First-principles data

Crystal & Symmetry & Case & Method & Remark & Surface binding energy per adsorbed O atom with respect to ½ O$_2$ (negative if favourable, not ZPE-corrected) [eV] \\
\hline
cobalt disilicide & #225 & freestanding 3.07 nm thick membrane with (111) surface orientation, made, 30 atomic layers, Si termination top and bottom, bulk-truncated d$_{12}$(Si–Co) = 0.77 Å, ordered O adatoms (8.2 nm⁻²) on the top face only & RPBE on rescaled r2SCAN geometries & not checked against measurements & -2.21 \\
titanium disilicide & #70 & freestanding 1.07 nm thick membrane with (001) surface orientation, made, 5-atomic-layer slab with an ordered overlayer of 5.1 O atoms per nm² adsorbed on its upper surface, axes chosen so that a < b < c & RPBE on rescaled r2SCAN geometries & not checked against measurements & -3.13 \\
nickel disilicide & #225 & freestanding 1.24 nm thick membrane with (111) surface orientation, made, 12 atomic layers, Si termination top and bottom, bulk-truncated d$_{12}$(Si–Ni) = 0.78 Å, ordered O adatoms (8 nm⁻²) on the top face only & PBEsol on rescaled r2SCAN geometries & not checked against measurements & -2.35 \\
ruthenium aluminide & #221 & freestanding 0.75 nm thick membrane with (100) surface orientation, made, 5 atomic layers thick, Al-terminated top and bottom, top side covered with 5.6 ordered O adatoms per nm² & PBEsol on rescaled r2SCAN geometries & not checked against measurements & -3.12 \\